First-principles data

Ga₂O₃ in the amorphous state, O atom (bonded to 3 Ga; 3.09 Å from the defect) at an O vacancy (charge +2; the missing O was bonded to 3 Ga; nearest metals Ga at 2.4 Å, Ga at 2.5 Å, Ga at 2.7 Å, Ga at 3.1 Å and Ga at 3.7 Å) / HSE06 on r2SCAN geometries (remark: such values missed their lab check; a learned potential made the glass; includes a lasting rearrangement of the glass) / electric quadrupole coupling constant C_Q of the O-17 nucleus: 6.73 MHz
amorphous mixed oxide of indium, gallium and zinc in the atomic proportions 2:3:1, O atom (bonded to 1 In and 3 Ga; 3.68 Å from the defect) at interstitial H (charge +1; as a hydroxyl; nearest metals Ga at 2.4 Å, Ga at 2.5 Å, Ga at 2.9 Å, Ga at 2.9 Å and In at 3.4 Å) / LAK on r2SCAN geometries (remark: such values missed their lab check; a learned potential made the glass) / electric quadrupole coupling constant C_Q of the O-17 nucleus: 2.81 MHz
a-In-Zn-O (cation ratio In:Zn = 2:1), O atom (bonded to 2 In and 2 Zn; to 1 In and 3 Zn without the defect; 3.99 Å from the defect) at interstitial H (charge +1; as a hydroxyl; nearest metals In at 2.6 Å, In at 2.6 Å, In at 2.9 Å, In at 3.4 Å and In at 3.5 Å) / r2SCAN (remark: such values missed their lab check; a learned potential made the glass) / electric quadrupole coupling constant C_Q of the O-17 nucleus: 1.98 MHz / quadrupole asymmetry parameter η: 0.85
a-In-Zn-O (cation ratio In:Zn = 1:2), O atom (bonded to 1 In and 3 Zn; 2.34 Å from the defect) at an O vacancy holding one H (charge +1; as H on metal; the missing O was bonded to 5 Zn; nearest metals Zn at 1.9 Å, Zn at 2.0 Å, Zn at 2.1 Å, Zn at 2.4 Å and Zn at 2.5 Å) / r2SCAN (remark: such values missed their lab check; a learned potential made the glass) / electric quadrupole coupling constant C_Q of the O-17 nucleus: 3.19 MHz / quadrupole asymmetry parameter η: 0.84
amorphous In-Ga-Zn oxide (In:Ga:Zn = 2:1:1), O atom (bonded to 2 In and 1 Zn at 1.94 to 2.17 Å), defect-free, quenched sample 8 / r2SCAN (remark: such values missed their lab check; a learned potential made the glass) / electric quadrupole coupling constant C_Q of the O-17 nucleus: 4.49 MHz / quadrupole asymmetry parameter η: 0.32
amorphous Ga-Zn oxide (Ga:Zn = 1:5), O atom (bonded to 1 Ga and 3 Zn; 3.59 Å from the defect) at an O vacancy (charge +2; the missing O was bonded to 4 Zn; nearest metals Zn at 2.0 Å, Zn at 2.2 Å, Zn at 2.6 Å, Zn at 2.9 Å and Zn at 3.3 Å) / HSE06 on r2SCAN geometries (remark: such values missed their lab check; a learned potential made the glass) / electric quadrupole coupling constant C_Q of the O-17 nucleus: 1.87 MHz
a-Ga-Zn-O (cation ratio Ga:Zn = 1:2), O atom (bonded to 1 Ga and 2 Zn; to 1 Ga and 3 Zn without the defect; 2.79 Å from the defect) at an O vacancy with one H 3.9 Å away (charge -1; as H on metal; the missing O was bonded to 4 Zn; the metals nearest to the vacant site are Zn at 1.6 Å, Zn at 1.8 Å, Zn at 1.9 Å, Zn at 2.1 Å and Zn at 2.9 Å) / LAK on r2SCAN geometries (remark: such values missed their lab check; a learned potential made the glass; it may ionize in a larger cell; metals trap two of the electrons, and in HSE06 such forms are almost never as stable as charge +1) / electric quadrupole coupling constant C_Q of the O-17 nucleus: 4.00 MHz
amorphous mixed oxide of indium, gallium and zinc in the atomic proportions 2:1:3, O atom (bonded to 4 In; 2.99 Å from the defect) at interstitial H (charge +1; as a hydroxyl; nearest metals Zn at 2.5 Å, Zn at 2.5 Å, Zn at 2.6 Å, In at 2.7 Å and In at 3.2 Å) / HSE06 on r2SCAN geometries (remark: such values missed their lab check; a learned potential made the glass; includes a lasting rearrangement of the glass) / electric quadrupole coupling constant C_Q of the O-17 nucleus: 2.79 MHz
In₂O₃ in the amorphous state, O atom (bonded to 4 In; 3.44 Å from the defect) at interstitial H (charge -1; as a hydroxyl; nearest metals In at 2.5 Å, In at 2.6 Å, In at 2.8 Å, In at 2.9 Å and In at 3.3 Å) / HSE06 on r2SCAN geometries (remark: such values missed their lab check; a learned potential made the glass; it may ionize in a larger cell; metals trap two of the electrons, and in HSE06 such forms are almost never as stable as charge +1) / electric quadrupole coupling constant C_Q of the O-17 nucleus: 1.41 MHz
amorphous mixed oxide of indium, gallium and zinc in the atomic proportions 10:1:1, O atom (bonded to 2 In and 1 Ga; 3.08 Å from the defect) at an O vacancy with one H 2.7 Å away (charge -1; as H on metal; the missing O was bonded to 3 In; the metals nearest to the vacant site are Ga at 1.6 Å, In at 2.1 Å, In at 2.1 Å, In at 2.2 Å and In at 3.9 Å) / HSE06 on r2SCAN geometries (remark: such values missed their lab check; a learned potential made the glass; it may ionize in a larger cell; metals trap two of the electrons, and in HSE06 such forms are almost never as stable as charge +1) / electric quadrupole coupling constant C_Q of the O-17 nucleus: 5.65 MHz
amorphous In-Ga oxide (In:Ga = 1:5), O atom (bonded to 1 In and 2 Ga; 2.70 Å from the defect) at interstitial H (charge +1; as a hydroxyl; nearest metals Ga at 2.4 Å, Ga at 2.5 Å, Ga at 2.7 Å, Ga at 2.7 Å and In at 3.5 Å) / r2SCAN (remark: such values missed their lab check; a learned potential made the glass; includes a lasting rearrangement of the glass) / electric quadrupole coupling constant C_Q of the O-17 nucleus: 5.00 MHz / quadrupole asymmetry parameter η: 0.40
amorphous Ga-Zn oxide (Ga:Zn = 1:1), O atom (bonded to 2 Ga and 1 Zn; 2.89 Å from the defect) at an O vacancy (charge 0; the missing O was bonded to 1 Ga and 3 Zn; nearest metals Zn at 1.6 Å, Ga at 1.6 Å, Zn at 1.8 Å, Ga at 3.0 Å and Zn at 3.0 Å) / HSE06 on r2SCAN geometries (remark: such values missed their lab check; a learned potential made the glass) / electric quadrupole coupling constant C_Q of the O-17 nucleus: 5.26 MHz
amorphous mixed oxide of indium, gallium and zinc in the atomic proportions 4:1:1, O atom (bonded to 3 In and 1 Zn; to 3 In without the defect; 2.82 Å from the defect) at interstitial H (charge -1; as H on metal; nearest metals Zn at 1.7 Å, In at 1.8 Å, Ga at 2.8 Å, In at 3.3 Å and In at 3.4 Å) / LAK on r2SCAN geometries (remark: such values missed their lab check; a learned potential made the glass; usually not the lowest form at this charge) / electric quadrupole coupling constant C_Q of the O-17 nucleus: 2.74 MHz
amorphous mixed oxide of indium, gallium and zinc in the atomic proportions 1:3:6, O atom (bonded to 2 Ga and 1 Zn; 2.90 Å from the defect) at an O vacancy holding one H (charge +1; as H on metal; the missing O was bonded to 2 Ga and 1 Zn; nearest metals Ga at 1.8 Å, Ga at 1.8 Å, Zn at 2.6 Å, Zn at 3.2 Å and Ga at 3.4 Å) / HSE06 on r2SCAN geometries (remark: such values missed their lab check; a learned potential made the glass) / electric quadrupole coupling constant C_Q of the O-17 nucleus: 5.30 MHz
a-In-Zn-O (cation ratio In:Zn = 1:1), O atom (bonded to 2 In and 2 Zn; 3.26 Å from the defect) at interstitial H (charge -1; as H on metal; nearest metals Zn at 1.6 Å, In at 2.0 Å, Zn at 2.4 Å, Zn at 2.7 Å and Zn at 3.1 Å) / LAK on r2SCAN geometries (remark: such values missed their lab check; a learned potential made the glass; usually not the lowest form at this charge; includes a lasting rearrangement of the glass) / electric quadrupole coupling constant C_Q of the O-17 nucleus: 1.99 MHz
amorphous In-Zn oxide (In:Zn = 1:5), O atom (bonded to 4 Zn at 1.94 to 2.02 Å) (the lower in coupling of 2 such), defect-free, quenched sample 4 / HSE06 on r2SCAN geometries (remark: such values missed their lab check; a learned potential made the glass) / electric quadrupole coupling constant C_Q of the O-17 nucleus: -1.57 MHz